Computed values

Sb at the W position in TaWTe4 (tantalum tungsten telluride) (P-6m2, hexagonal) (on 1 of 4 sublattice sites) was studied in SevenNet-0 (machine-learned potential) (remark: doubtful: it includes the strain energy of another functional's geometry), where its substitution energy equals 1.14 eV.

KNaBi2Hf4O12 (Pmm2, orthorhombic) was studied in PBE, where its hole mass (harmonic mean over directions) equals 1.750 m_e.

A substitutional Au atom (site 1 of 2) in Ag (R-3m, rhombohedral) (3.7% Au substitution) was studied in r2SCAN, where its density of states within about 0.4 eV of the Fermi level equals 0.258 states/eV per atom.

A two-dimensional crystal of Ge10SiCP12 was studied in SevenNet-l3i5 (machine-learned potential), where its energy of formation equals 0.05 eV per atom.